With GGA-PBEsol, we obtain for cubic antiperovskite Ca3PbO a lowest zone-centre optic mode frequency (negative when imaginary) of 103.5 cm^-1.
With GGA-PBEsol, we obtain for zirconium oxide (ZrO2) in P42/nmc, no. 137 (-1% biaxial strain in the (110) plane) a lowest zone-centre optic mode frequency (negative when imaginary) of 136.3 cm^-1, an average high-frequency dielectric constant of 5.622 and a direction-averaged n(0) of 2.371. Measurements on ZrO2 (tetragonal, P42/nmc) find a refractive index of 2.05 (film, visible region, approximate). Measurements on unstrained ZrO2 (tetragonal, P42/nmc) find an electronic permittivity of 4.9 (average over directions).
Calculations on aluminium hydride (AlH3) in R-3c, no. 167 (-2.25% biaxial strain in the (10-10) plane) with GGA-PBEsol yield a lowest zone-centre optic mode frequency (negative when imaginary) of 288.3 cm^-1, an average high-frequency dielectric constant of 5.176 and a direction-averaged n(0) of 2.275.
With SevenNet-l3i5 (machine-learned potential), we obtain for SnZn2Se2Te in P-3m1, no. 164 a lowest zone-centre optic mode frequency (negative when imaginary) of -70.84 cm^-1.
With GGA-PBE, we obtain for ordered Cd0.5Zn0.5O in R3m, no. 160 (+2% uniaxial strain along [0001]) a lowest zone-centre optic mode frequency (negative when imaginary) of 65.14 cm^-1.
Calculations on a 2D form of molybdenum(IV) selenide (MoSe2) (on the lattice of MoS2) with LDA yield a lowest zone-centre optic mode frequency (negative when imaginary) of 172.6 cm^-1.
Calculations on YScInN3 in P3m1, no. 156 with GGA-PBE yield a lowest zone-centre optic mode frequency (negative when imaginary) of 98.98 cm^-1 and an average high-frequency dielectric constant of 9.373.
Calculations on ordered Ga0.8Al0.2As in R3m, no. 160 with PET-OMAD-S (machine-learned potential) yield a lowest zone-centre optic mode frequency (negative when imaginary) of 41.14 cm^-1.